First-principles data

crystal  system  theory  electronic density of states near the Fermi level (within about 0.2 eV) [states/eV per atom]  ΔE vs. the undeformed cell [meV per atom]  tension-positive uniaxial stress [GPa]
α-molybdenum monoboride  uniaxial strain ∥ [001]: +1%  r2SCAN meta-GGA  0.316  1.485  4.756